formula; symmetry; case; method; remark; result
ordered HfS₁.₆Se₀.₄; -; neutral Se-site vacancy in a sheet, 30-atom cell; HSE06; doubtful: the moment doesn't fit the electron count, so bands are partly filled on this k-mesh; "calculated largest energy gap near the Fermi level 1.560 eV; calculated occupied-unoccupied gap 0.000 eV; total magnetic moment per cell 1 μ_B; maximum site-projected spin moment 0.272 μ_B"
HfTaSSe₃; P3m1; neutral antisite Ta on the Hf sublattice, 24-atom cell, from the pure elements; mBEEF; doubtful: it includes the strain energy of another functional's geometry; ΔE_f 1.94 eV
AlB2-type NbB₂; -; Al at the B position, 12.5% Al; BEEF-vdW; -; DOS near E_F (about ±0.4 eV) 0.353 states/eV per atom
Cs2InBiI6; R-3; (10-10) surface, 5.1 Å film; BEEF-vdW; doubtful: it includes the strain energy of another functional's geometry; surface energy 0.16 J/m²